## Hf₂Ru₆C [Fm3̄m, cubic], B_C center, 1 in 4
r²SCAN results
substitution energy: -0.33 eV

## Ca₂Pd₃(101) surface [P4/mbm, tetragonal], 10.7 Å film
GGA-PBEsol results
work function: 2.94 eV

## BeP2 [P41212], (001) surface, 8.5 Å film
HSE results
electron affinity: 3.91 eV

## ordered CdSe₀.₁₂₅Te₀.₈₇₅ [P3m1, trigonal], Bi_Te center (site 1 of 7), 1 in 21
r2SCAN0 results
remark: doubtful
net spin moment of the cell: 0.000 μB
largest spin moment on one atom: 0.000 μB

## FeZn [P4/mmm, tetragonal]
GGA-PBEsol results
volume: 12.0 Å³/atom

## CaAuBi₂(100) surface [I4/mmm, tetragonal], 9.4 Å film
r²SCAN results
surface energy: 0.43 J/m2

## PdSn₆Bi₂ [P31m, trigonal], Cd_Bi center, 1 in 6
optB88-vdW results
density of states within about 0.4 eV of the Fermi level: 0.436 states/eV per atom

## ordered In₀.₅Ga₀.₅Se₀.₇₅Te₀.₂₅, neutral V_Se center (site 3 of 3) in a sheet, 32-atom cell
r²SCAN results
height between the outermost atoms: 5.230 Å
mean outward shift of the defect site's first shell of neighbours: -0.292 Å
largest shift of a host atom: 0.397 Å

## CuGeAsS [R3m]
GGA-PBEsol results
volume: 19.7 Å³/atom

## La₂PdCu₃ [Fmmm, orthorhombic], neutral V_La center (next to 8 Cu and 4 Pd), 36-atom cell
r²SCAN results
mean outward shift of the defect site's first shell of neighbours: -0.013 Å
largest shift of a host atom: 0.066 Å

## La₃Zn₂ [I4/mmm, tetragonal]
GGA-PBEsol results
density of states within about 0.2 eV of the Fermi level: 1.030 states/eV per atom
shear modulus (Hill average): 22.60 GPa
Young's modulus (Hill average): 56.23 GPa
elastic constant C11: 64.18 GPa
elastic constant C12: 28.69 GPa
elastic constant C13: 25.44 GPa

## zirconium monogermanide [Cmcm, orthorhombic], neutral Cᵢ center, 24-atom cell
GGA-PBEsol results
density of states within about 0.4 eV of the Fermi level: 0.390 states/eV per atom

## ZnBr2 [I-42d]
HSE results
calculated band gap: 4.68 eV

## Ta₅Rh(010) surface [Cmmm, orthorhombic], 13.6 Å film
r2SCAN+SOC results
work function: 4.78 eV

## CaLa2Cu2O6 [I4/mmm]
r2SCAN+D3(BJ) results
density of states within about 0.4 eV of the Fermi level: 0.146 states/eV per atom

## Sr6RhSb2, (10-10) film, about 8 Å thick (on the ordered crystal's own axes), with Ca for the outermost Sr
HSE results
density of states within about 0.2 eV of the Fermi level: 0.433 states/eV per atom

## In₆GaP₇ [Imm2, orthorhombic]
r²SCAN results
lattice constant a: 4.128 Å
lattice constant b: 28.94 Å
lattice constant c: 5.841 Å

## Au₂Al(010) surface [Cmc2₁, orthorhombic], 8.8 Å film
HSE results
density of states within about 0.2 eV of the Fermi level: 0.261 states/eV per atom

## ScHfSn(100) surface [P4/nmm, tetragonal], 12.5 Å film
HISS results
work function: 3.91 eV

## USeO₅ [P2₁/m, monoclinic]
RS-DDH results
calculated widest gap near the Fermi level: 4.524 eV
calculated gap between filled and empty levels: 4.524 eV

## CaYAgAl [F-43m]
GGA-PBEsol results
formation energy: -0.30 eV/atom

## YbNi₂ [Fd3̄m, cubic], neutral V_Yb center, 24-atom cell
SCAN+rVV10 results
remark: doubtful
density of states within about 0.4 eV of the Fermi level: 0.731 states/eV per atom

## HfMnAu₄(110) surface [P4/mmm, tetragonal], 9.8 Å film
r²SCAN results
magnetic moment: 0.67 μB/atom

## TaMoSi(100) surface [Pnma, orthorhombic], 3.4 Å film
PET-MAD-S 1.6 (machine-learned potential) results
surface energy: 2.83 J/m2